Relaxed structures from a DFT study of interstitial H near the interface of Al2O3 on Ge(001)

They can include metastable forms and reference structures, such as a clean host or a free molecule. Learned potentials proposed many of the starting structures, and made any amorphous part.

A periodic cell (Al52Ge96H5O90, net moment 1 μB), relaxed in HSE06:
243
Lattice="11.3521 0 0 0 11.3521 0 0.9681 0.4424 29.8057" pbc="T T T"
O 8.432 8.737 0.047
Ge 4.402 4.263 0.449
Ge 2.067 1.943 0.524
Ge 5.046 10.541 0.45
Ge 7.485 1.424 0.679
Ge 10.608 4.872 0.753
Ge 1.074 6.555 0.808
Ge 9.77 9.628 0.768
Ge 7.111 7.025 0.866
H 6.045 5.859 1.147
Ge 3.36 0.298 1.893
Ge 0.327 3.036 1.937
Ge 6 2.974 1.922
Ge 3.098 5.774 1.96
Ge 0.206 8.499 2.048
Ge 5.932 8.801 1.976
Ge 8.876 5.878 2.105
Ge 8.815 0.047 2.168
Ge 1.749 10.121 3.202
Ge 4.491 7.305 3.316
Ge 10.297 1.554 3.379
Ge 7.393 4.412 3.375
Ge 4.646 1.611 3.474
Ge 1.781 4.335 3.459
Ge 7.365 10.031 3.538
Ge 10.203 7.245 3.617
Ge 0.375 0.134 4.782
Ge 8.819 2.969 4.802
Ge 5.946 5.865 4.764
Ge 3.08 8.69 4.768
Ge 5.993 0.153 4.91
Ge 3.18 2.963 4.907
Ge 0.331 5.762 4.881
Ge 8.788 8.66 4.984
Ge 4.584 4.44 6.25
Ge 1.712 7.253 6.247
Ge 4.525 10.067 6.232
Ge 1.747 1.533 6.279
Ge 7.432 1.567 6.284
Ge 10.235 4.367 6.257
Ge 7.35 7.207 6.297
Ge 10.269 10.113 6.259
Ge 3.155 0.117 7.7
Ge 8.853 0.157 7.709
Ge 0.3 2.963 7.683
Ge 5.992 3.003 7.681
Ge 3.148 5.839 7.675
Ge 8.818 5.793 7.68
Ge 0.29 8.653 7.687
Ge 5.943 8.666 7.682
Ge 4.577 1.558 9.103
Ge 10.252 1.573 9.129
Ge 1.723 4.404 9.092
Ge 7.423 4.386 9.105
Ge 10.219 7.226 9.114
Ge 4.546 7.252 9.1
Ge 1.718 10.065 9.087
Ge 7.395 10.075 9.096
Ge 6.02 0.168 10.549
Ge 3.108 2.944 10.521
Ge 8.818 2.972 10.548
Ge 6.001 5.835 10.472
Ge 11.662 5.818 10.547
Ge 3.11 8.649 10.51
Ge 8.793 8.649 10.541
Ge 11.688 11.5 10.508
Ge 4.577 4.401 11.825
Ge 4.523 10.085 11.877
Ge 10.243 10.118 11.885
Ge 1.703 1.527 12.008
Ge 7.449 1.566 12.022
Ge 10.268 4.351 11.957
Ge 7.36 7.217 11.965
Ge 1.708 7.275 11.979
Ge 5.947 3.049 13.32
Ge 3.186 5.78 13.264
Ge 8.843 5.784 13.336
Ge 5.877 8.672 13.316
Ge 11.633 8.774 13.363
Ge 3.153 11.436 13.402
Ge 8.968 11.521 13.424
Ge 11.566 2.866 13.467
Ge 1.811 4.317 14.649
Ge 7.37 10.098 14.602
Ge 4.657 1.502 14.733
Ge 10.201 7.317 14.696
Ge 7.463 4.332 14.783
Ge 4.481 7.21 14.762
Ge 1.657 10.156 14.923
Ge 10.138 1.633 15.154
Ge 11.779 5.894 15.844
Ge 6.459 0.495 15.983
Ge 6.273 6.067 16.007
Ge 8.559 8.583 16.042
Ge 3.112 2.795 16.118
Ge 2.783 8.356 16.172
Ge 7.914 2.489 16.4
Ge 0.585 0.444 16.576
O 7.471 7.251 16.669
O 1.513 7.061 16.83
H 11.054 5.211 17.018
O 1.773 1.912 17.09
O 6.383 3.144 17.381
O 9.099 9.505 17.387
H 5.953 11.517 17.375
O 3.601 9.118 17.471
O 3.59 3.546 17.652
O 5.796 5.851 17.73
O 8.708 2.33 18.06
O 11.722 10.986 18.076
O 6.479 9.148 18.209
Al 5.255 4.226 18.412
Al 1.843 3.151 18.586
Al 0.997 6.75 18.602
Al 6.602 7.353 18.571
Al 4.788 9.171 18.702
O 1.697 5.085 18.809
Al 7.055 2.401 18.99
O 11.412 3.058 18.985
Al 8.367 9.361 19.001
O 5.808 1.239 19.19
O 1.271 8.322 19.183
O 10.757 6.198 19.334
O 8.152 7.57 19.39
Al 11.706 9.776 19.387
Al 9.869 2.216 19.553
O 5.063 7.676 19.59
O 6.592 3.934 19.735
O 4.367 4.778 19.834
O 10.075 9.151 19.835
O 4.462 10.393 19.928
Al 11.2 4.572 20.04
O 7.724 10.644 20.055
O 2.495 3.008 20.231
Al 6.04 11.275 20.218
Al 2.712 4.921 20.342
Al 9.796 7.426 20.34
O 8.115 1.883 20.353
O 10.269 0.692 20.562
O 9.769 3.731 20.686
O 1.362 10.692 20.696
Al 5.624 4.421 21.148
O 2.955 6.569 21.094
Al 3.102 10.475 21.09
O 1.064 4.958 21.279
Al 4.529 7.491 21.284
Al 8.544 11.655 21.367
Al 8.411 3.11 21.62
Al 11.623 0.431 21.664
O 5.66 6.12 21.7
O 11.163 7.36 21.727
O 8.778 6.966 21.817
Al 2.727 2.383 21.88
Al 1.394 6.599 21.937
O 3.459 0.65 22.007
O 3.513 8.989 21.999
O 6.279 11.523 21.984
O 4.566 3.293 22.063
O 6.252 8.502 22.117
O 0.975 1.883 22.33
O 7.263 4.208 22.335
Al 7.078 6.969 22.293
O 8.822 1.664 22.58
O 8.503 10.328 22.688
Al 4.918 0.593 23.05
Al 10.032 7.086 23.067
Al 6.767 9.851 23.127
O 11.277 10.874 23.161
O 2.584 3.235 23.503
O 1.704 6.684 23.595
Al 4.306 3.442 23.813
Al 3.853 9.066 23.756
O 5.112 10.37 23.848
O 7.413 6.431 23.956
Al 9.766 10.231 23.985
Al 0.905 2.681 24.062
Al 7.117 4.579 24.101
O 10.38 5.766 24.236
O 9.988 8.435 24.189
O 4.837 1.811 24.306
Al 8.873 1.822 24.296
O 4.423 7.581 24.346
O 10.302 2.881 24.431
O 5.307 4.762 24.512
O 7.379 2.753 24.555
O 2.59 10.011 24.641
Al 1.045 10.899 24.574
Al 12.121 5.913 24.738
O 7.133 9.11 24.844
O 9.032 11.553 24.993
O 1.319 1.221 25.059
O 0.879 4.226 25.188
Al 9.935 4.381 25.398
Al 4.884 6.333 25.41
Al 7.654 7.463 25.384
O 11.205 10.05 25.582
O 8.157 4.692 25.673
Al 5.179 1.442 26.048
Al 10.689 8.236 25.97
O 12.011 6.969 26.15
O 6.585 11.709 26.175
Al 7.303 3.214 26.313
Al 6.433 9.955 26.296
O 6.314 6.878 26.429
O 9.032 7.639 26.444
Al 3.244 10.139 26.367
O 3.718 0.572 26.459
O 2.765 3.089 26.686
O 3.746 5.868 26.687
Al 8.402 11.651 26.728
Al 2.122 1.432 26.765
O 5.665 2.945 26.802
O 8.52 2.127 26.889
Al 0.921 3.83 26.967
O 2.76 8.499 26.964
O 4.876 9.6 26.955
O 10.456 4.041 27.051
O 1.689 10.961 27.221
Al 2.142 6.826 27.266
O 7.919 9.951 27.342
Al 11.259 10.553 27.433
O 11.938 2.159 27.489
Al 3.473 4.351 27.625
O 9.989 11.735 27.571
O 10.715 8.892 27.664
Al 10.142 2.26 27.752
O 1.78 5.083 27.878
Al 8.984 8.666 28.058
Al 6.35 6.797 28.223
Al 3.877 8.613 28.429
O 6.063 5.144 28.728
O 7.957 7.38 28.853
H 5.555 10.496 28.908
O 2.58 1.342 29.014
O 2.545 7.319 28.975
O 5.241 7.781 29.048
Al 2.115 11.022 28.994
H 10.99 5.023 29.19
O 11.757 10.767 29.295
O 9.592 2.59 29.413
O 3.935 3.749 29.398
O 3.29 9.916 29.452
O 7.288 0.773 29.709

A periodic cell (Al104Ge192H9O180, charge +1), relaxed in HSE06:
485
Lattice="11.3521 11.3521 0 -11.3521 11.3521 0 0.9681 0.4424 29.8057" pbc="T T T"
H 4.055 6.989 0.045
O -2.813 8.744 0.071
O 8.535 8.747 0.076
Ge -6.337 10.55 0.428
Ge 5.034 10.582 0.475
Ge -9.297 13.291 0.53
Ge 2.069 13.316 0.524
Ge -6.982 15.532 0.532
Ge 4.393 15.593 0.474
Ge -0.748 4.882 0.723
Ge -3.874 12.762 0.667
Ge 7.477 12.79 0.68
Ge -0.738 16.229 0.735
Ge 1.097 6.556 0.792
Ge -3.878 7.453 0.81
Ge 1.088 17.907 0.804
Ge -1.469 9.708 0.855
Ge -3.85 18.811 0.852
Ge -1.462 21.069 0.861
Ge 0.299 3.038 1.92
Ge -8.006 11.639 1.898
Ge 3.348 11.672 1.915
Ge -5.356 14.268 1.939
Ge 5.98 14.304 1.917
Ge 0.318 14.397 1.936
Ge 3.061 5.723 2.023
Ge -5.505 8.799 1.983
Ge 5.871 8.816 2.028
Ge 3.086 17.107 1.954
Ge -2.495 5.859 2.089
Ge 0.262 8.489 2.06
Ge -2.481 17.195 2.11
Ge 0.257 19.837 2.069
Ge -2.561 11.424 2.177
Ge 8.789 11.433 2.175
Ge -9.591 10.121 3.232
Ge 1.765 10.129 3.23
Ge -6.874 7.264 3.334
Ge -1.061 1.56 3.393
Ge -4.004 4.419 3.364
Ge 4.485 7.264 3.365
Ge -1.055 12.911 3.385
Ge -4.007 15.767 3.373
Ge 1.728 4.294 3.5
Ge -4.007 10.018 3.535
Ge -6.723 12.937 3.498
Ge 4.644 12.966 3.501
Ge 1.774 15.678 3.47
Ge -1.154 7.242 3.606
Ge 7.369 10.035 3.566
Ge -1.151 18.596 3.622
Ge -2.547 2.987 4.783
Ge -5.405 5.864 4.783
Ge -8.259 8.687 4.774
Ge 3.087 8.697 4.782
Ge -10.98 11.492 4.788
Ge 0.37 11.493 4.788
Ge -2.541 14.331 4.784
Ge -5.399 17.207 4.801
Ge 0.309 5.769 4.888
Ge -5.362 11.491 4.916
Ge 5.987 11.505 4.922
Ge -8.177 14.302 4.916
Ge 3.172 14.316 4.913
Ge 0.326 17.112 4.877
Ge -2.57 8.663 4.965
Ge -2.563 20.009 4.985
Ge -6.825 10.061 6.247
Ge 1.708 18.604 6.247
Ge -1.137 4.368 6.262
Ge -3.995 7.215 6.301
Ge 1.706 7.253 6.251
Ge -1.091 10.112 6.257
Ge 4.528 10.068 6.252
Ge -9.61 12.881 6.294
Ge -3.925 12.924 6.275
Ge 1.746 12.885 6.288
Ge 7.429 12.931 6.281
Ge -1.128 15.722 6.255
Ge -6.783 15.784 6.267
Ge 4.574 15.79 6.261
Ge -3.995 18.566 6.315
Ge -1.086 21.467 6.264
Ge 0.288 2.965 7.68
Ge -2.543 5.794 7.686
Ge 3.139 5.839 7.678
Ge -5.408 8.663 7.688
Ge 0.28 8.656 7.682
Ge 5.942 8.666 7.693
Ge -8.201 11.462 7.706
Ge -2.506 11.514 7.699
Ge 3.148 11.467 7.707
Ge 8.847 11.517 7.702
Ge -5.365 14.347 7.681
Ge 0.289 14.317 7.678
Ge 5.985 14.354 7.682
Ge -2.536 17.141 7.686
Ge 3.143 17.193 7.675
Ge 0.286 20.006 7.683
Ge -1.106 1.573 9.131
Ge -3.938 4.386 9.11
Ge 1.71 4.405 9.091
Ge -1.139 7.228 9.115
Ge -6.811 7.251 9.105
Ge 4.538 7.251 9.107
Ge -3.96 10.081 9.094
Ge 1.707 10.062 9.091
Ge 7.392 10.083 9.096
Ge -6.781 12.907 9.107
Ge -1.106 12.925 9.127
Ge 4.571 12.91 9.107
Ge -3.937 15.735 9.108
Ge 1.713 15.758 9.088
Ge -1.136 18.58 9.115
Ge 1.709 21.413 9.093
Ge 3.101 2.945 10.516
Ge 0.304 5.821 10.545
Ge 5.992 5.83 10.472
Ge 3.098 8.647 10.512
Ge -2.567 8.651 10.537
Ge 8.787 8.651 10.537
Ge 0.325 11.5 10.507
Ge 11.678 11.499 10.508
Ge -2.541 14.321 10.547
Ge 3.1 14.298 10.517
Ge 8.811 14.323 10.549
Ge 0.307 17.173 10.544
Ge 5.991 17.184 10.474
Ge 3.101 19.999 10.512
Ge -5.339 11.519 10.55
Ge 6.012 11.521 10.55
Ge 4.568 4.397 11.824
Ge 4.567 15.75 11.826
Ge -6.838 10.085 11.877
Ge -1.124 10.12 11.883
Ge 4.514 10.086 11.876
Ge 10.229 10.12 11.884
Ge 1.694 1.53 12.006
Ge -1.089 4.355 11.953
Ge -4 7.22 11.963
Ge 7.352 7.22 11.961
Ge 1.697 7.274 11.985
Ge -3.91 12.914 12.023
Ge 1.694 12.882 12.005
Ge 7.441 12.915 12.024
Ge -1.088 15.707 11.951
Ge 1.699 18.626 11.985
Ge -2.514 5.786 13.329
Ge 3.179 5.774 13.262
Ge -5.489 8.668 13.312
Ge 5.863 8.668 13.31
Ge -5.411 14.402 13.317
Ge 5.941 14.403 13.318
Ge -2.513 17.138 13.327
Ge 3.179 17.127 13.264
Ge 0.267 8.779 13.36
Ge -8.21 11.435 13.4
Ge 3.141 11.435 13.399
Ge -2.399 11.511 13.426
Ge 8.953 11.511 13.427
Ge 0.268 20.131 13.36
Ge 0.21 2.877 13.464
Ge 0.21 14.229 13.464
Ge -4.006 10.098 14.603
Ge 7.346 10.098 14.603
Ge 1.802 4.319 14.65
Ge -1.169 7.324 14.691
Ge -6.703 12.855 14.723
Ge 4.648 12.855 14.723
Ge 1.801 15.672 14.651
Ge -1.169 18.675 14.69
Ge 4.476 7.204 14.759
Ge -3.883 15.681 14.779
Ge 7.468 15.68 14.782
Ge 4.476 18.555 14.762
Ge 1.646 10.155 14.921
Ge 1.646 21.507 14.922
Ge -1.226 12.987 15.145
Ge 10.126 12.987 15.146
Ge 0.415 5.901 15.832
Ge 0.413 17.253 15.834
Ge -5.084 6.057 15.998
Ge 6.268 6.057 15.997
Ge -2.809 8.585 16.041
Ge 8.544 8.587 16.042
Ge -4.909 11.85 15.982
Ge 6.441 11.85 15.982
Ge -8.249 14.145 16.112
Ge 3.102 14.145 16.112
Ge 2.781 8.358 16.16
Ge 2.78 19.71 16.161
Ge -3.432 13.829 16.388
Ge 7.92 13.828 16.391
Ge 0.573 0.441 16.571
Ge 0.573 11.794 16.569
O -3.898 7.252 16.676
O 7.453 7.253 16.678
O 1.503 7.065 16.823
O 1.5 18.419 16.825
H -0.308 5.22 17.011
H -0.309 16.572 17.013
O 1.767 1.909 17.09
O 1.766 13.261 17.091
O -2.258 9.497 17.389
O 9.096 9.495 17.392
H -5.428 11.486 17.359
H 5.921 11.486 17.359
O -4.972 14.492 17.378
O 6.38 14.488 17.382
O -7.765 9.115 17.472
O 3.591 9.117 17.468
O 3.582 3.542 17.65
O 3.581 14.895 17.649
O 5.787 5.843 17.721
O 5.788 17.193 17.723
O 0.354 10.992 18.076
O -2.65 13.678 18.056
O 8.703 13.673 18.059
O 0.354 22.347 18.081
O -4.877 9.152 18.209
O 6.481 9.156 18.211
Al -6.104 15.573 18.399
Al 5.249 15.571 18.401
Al -4.753 7.348 18.547
Al 6.604 7.35 18.542
Al 1.837 3.142 18.573
Al 0.983 6.75 18.584
Al 1.838 14.499 18.573
Al 0.983 18.105 18.587
Al -6.57 9.17 18.692
Al 4.787 9.174 18.688
O 1.681 5.082 18.804
O 1.682 16.439 18.807
O 0.055 3.054 18.98
Al -3.005 9.363 18.994
Al 8.349 9.363 18.997
Al 7.045 13.749 18.982
Al -4.309 13.753 18.979
O 0.055 14.411 18.978
O 1.254 8.317 19.183
O -5.568 12.611 19.211
O 5.787 12.604 19.216
O 1.255 19.671 19.188
O -0.607 6.198 19.328
O -0.606 17.554 19.331
O -3.214 7.569 19.39
Al 0.338 9.773 19.373
O -3.214 18.921 19.396
Al 0.339 21.127 19.378
Al -1.49 13.574 19.532
Al 9.863 13.569 19.536
O -6.294 7.671 19.575
O 5.061 7.673 19.569
O -4.759 15.29 19.734
O 6.594 15.284 19.737
O 4.359 4.774 19.827
O -1.293 9.155 19.837
O 4.36 16.123 19.827
O -1.292 20.509 19.84
O -6.899 10.388 19.927
O 4.455 10.386 19.926
Al -0.158 4.571 20.026
O -3.645 10.649 20.049
Al -0.156 15.927 20.027
O 7.71 10.644 20.062
O 2.488 3.005 20.224
Al -5.329 11.281 20.214
Al 6.027 11.276 20.221
O 2.485 14.361 20.225
Al 2.7 4.917 20.325
Al -1.57 7.427 20.324
O -3.246 13.233 20.342
O 8.108 13.227 20.345
Al 2.702 16.274 20.329
Al -1.569 18.781 20.329
O -1.089 12.049 20.545
O 10.265 12.046 20.556
O -1.593 3.731 20.674
O 1.355 10.688 20.688
O -1.591 15.086 20.673
O 1.356 22.04 20.694
O 2.943 6.567 21.074
Al -8.258 10.468 21.085
Al 3.092 10.469 21.079
Al -5.739 15.774 21.132
Al 5.612 15.769 21.135
O 2.949 17.92 21.086
Al 4.513 7.481 21.246
O 1.055 4.954 21.275
Al -2.803 11.661 21.337
Al 8.558 11.659 21.346
O 1.054 16.313 21.277
Al 4.522 18.839 21.262
Al 0.266 11.788 21.639
Al -2.953 14.468 21.596
Al 8.396 14.465 21.598
O 5.642 6.121 21.7
O -0.195 7.36 21.718
Al 11.621 11.782 21.65
O 5.646 17.467 21.698
O -0.196 18.721 21.722
O -2.586 6.968 21.814
O -2.585 18.323 21.823
Al 2.72 2.381 21.868
Al 1.385 6.598 21.917
Al 2.721 13.736 21.868
Al 1.387 17.957 21.921
O -7.842 8.983 22.002
O 3.512 8.979 21.993
O -5.102 11.502 21.991
O 6.244 11.495 22
O -7.909 11.997 22.014
O 3.44 11.995 22.012
O -5.119 8.497 22.112
O 6.236 8.504 22.125
O -6.787 14.643 22.059
O 4.558 14.641 22.059
O 0.967 1.883 22.324
Al -4.287 6.967 22.279
Al 7.064 6.972 22.279
O 0.967 13.235 22.321
O -4.09 15.569 22.331
O 7.255 15.555 22.336
O -2.54 13.019 22.561
O 8.806 13.019 22.569
O -2.862 10.332 22.663
O 8.495 10.337 22.68
Al -1.325 7.089 23.049
Al -4.601 9.862 23.094
Al 6.752 9.875 23.098
O -0.093 10.88 23.14
Al -6.454 11.938 23.059
Al 4.89 11.94 23.062
Al -1.32 18.447 23.055
O 11.266 10.879 23.154
O 2.577 3.235 23.495
O 2.571 14.593 23.493
O 1.708 6.682 23.579
O 1.692 18.051 23.585
Al 3.852 9.056 23.742
Al -7.501 9.056 23.756
Al -7.055 14.793 23.802
Al 4.292 14.804 23.803
O -3.965 6.428 23.949
Al -1.606 10.235 23.945
O -6.246 10.367 23.87
O 5.099 10.37 23.884
Al 0.896 2.678 24.042
Al 9.754 10.244 23.97
Al 0.894 14.037 24.039
O -3.977 17.786 23.956
Al -4.242 15.927 24.088
Al 7.103 15.926 24.092
O -0.98 5.772 24.226
O -1.35 8.446 24.166
O -0.983 17.133 24.238
O -1.381 19.795 24.188
O -6.524 13.168 24.311
Al -2.482 13.174 24.272
O 4.82 13.173 24.308
Al 8.858 13.178 24.28
O -1.063 2.88 24.426
O 4.416 7.601 24.415
O -1.057 14.236 24.417
O 4.423 18.938 24.388
Al 1.029 10.908 24.537
O -3.978 14.103 24.544
O -6.053 16.11 24.522
O 5.297 16.113 24.522
O -8.767 10.011 24.635
O 2.575 10.016 24.609
O 7.364 14.099 24.566
Al 1.044 22.254 24.555
Al 0.763 5.907 24.71
Al 0.764 17.27 24.725
O -4.218 9.109 24.824
O 7.12 9.119 24.84
O 1.314 1.223 25.048
O -2.32 11.552 24.976
O 9.012 11.557 24.993
O 1.311 12.575 25.042
O 0.87 4.225 25.173
O 0.864 15.584 25.177
Al 7.654 7.481 25.349
Al -1.427 4.384 25.382
Al 4.896 6.319 25.418
Al -3.718 7.459 25.363
Al -1.42 15.734 25.383
Al 4.897 17.683 25.433
O -0.127 10.051 25.576
O -0.144 21.408 25.574
O -3.202 4.696 25.662
O -3.204 16.045 25.667
Al -0.638 8.245 25.922
Al -0.643 19.599 25.939
Al 5.166 12.823 26.046
O 0.662 6.963 26.129
Al -6.179 12.808 26.052
O 0.66 18.329 26.142
O -4.771 11.722 26.167
O 6.555 11.716 26.189
Al -4.937 9.966 26.253
Al 6.395 9.968 26.265
Al 3.212 10.16 26.317
Al -4.044 14.556 26.292
Al 7.298 14.58 26.316
O -2.311 7.627 26.394
Al -8.109 10.14 26.355
O 3.717 11.92 26.445
O -2.324 18.985 26.425
O -5.017 6.877 26.464
O 6.343 6.885 26.463
O -7.637 11.93 26.461
O 2.752 3.093 26.675
O 3.784 5.877 26.729
Al -2.951 11.655 26.706
Al 8.38 11.667 26.724
Al -9.24 12.785 26.747
Al 2.11 12.789 26.736
O 2.759 14.439 26.661
O 3.765 17.22 26.716
O -5.678 14.312 26.814
O 5.657 14.319 26.816
Al 0.899 3.828 26.947
O 2.693 8.518 26.933
O -6.477 9.602 26.946
O -2.827 13.475 26.87
O 8.501 13.484 26.905
O -0.909 4.045 27.039
O 4.847 9.56 26.971
Al 0.903 15.184 26.951
O -0.908 15.395 27.041
O 2.757 19.855 26.959
Al 2.138 6.818 27.246
O -9.667 10.967 27.213
O 1.691 10.973 27.215
O -3.44 9.951 27.306
O 7.884 9.952 27.33
Al 2.145 18.182 27.263
Al -0.092 10.556 27.418
Al -0.095 21.924 27.421
O 0.571 2.156 27.474
O 0.579 13.511 27.477
Al 3.442 4.348 27.623
O -0.647 8.892 27.639
O -1.37 11.726 27.566
O 9.967 11.728 27.572
Al 3.449 15.697 27.612
O -0.652 20.261 27.646
Al -1.216 13.611 27.745
Al 10.128 13.617 27.753
O 1.763 5.092 27.853
Al -2.377 8.654 27.921
Al 8.978 8.682 27.945
O 1.767 16.435 27.859
Al 6.508 6.757 28.213
Al -4.963 6.826 28.27
Al 3.815 8.667 28.334
Al 3.881 19.966 28.421
O -3.354 7.464 28.893
H -5.806 10.508 28.878
H 5.558 10.495 28.944
O 6.237 16.549 28.878
O -5.168 16.596 28.947
O -3.358 18.827 28.914
O 2.671 7.282 28.956
O 5.279 7.819 29.005
Al -9.223 11.033 28.977
Al 2.129 11.047 28.982
O -8.773 12.71 29.002
O 2.599 12.711 29.008
O 2.55 18.672 28.966
O -6.104 7.795 29.058
H -0.361 5.037 29.156
H -0.369 16.382 29.177
O 0.42 10.772 29.285
O 0.415 22.135 29.288
O 3.948 3.764 29.377
O -8.058 9.921 29.44
O 3.287 9.907 29.429
O -1.778 13.943 29.397
O 9.595 13.945 29.415
O 3.956 15.12 29.366
O -4.062 12.101 29.69
O 7.306 12.105 29.698
